Calculated properties

Compound; Symmetry; System; Functional; Result
ZrRh4Ir; Cmmm; (010) surface; r²SCAN; work function Φ 4.62 eV
cobalt hafnium sulfide CoHfS3; P21/m, No. 11; -; r2SCAN+rVV10; net magnetization 0.00 Bohr magnetons per atom
iron gallium oxide FeGaO3; P63/mmc, No. 194; (11-22)-oriented surface; r2SCAN+U; surface formation energy 1.18 J/m2
gallium niobium oxide GaNbO3; R-3, No. 148; -; r²SCAN; E_f -2.20 eV per atom